Simulation summary

1. elpasolite Rb2KGaF6: HSE06 hybrid DFT computed bandgap energy 8.45 eV